Calculated properties

MACE-MPA-0 (machine-learned potential) gives LiZrCuAu3 (R3m, no. 160) (remark: doubtful: the cell and its end members may not have kept one structure) an enthalpy of mixing ΔH_mix from the F-43m end members LiZrCu4 and LiZrAu4 of -62.54 meV per atom.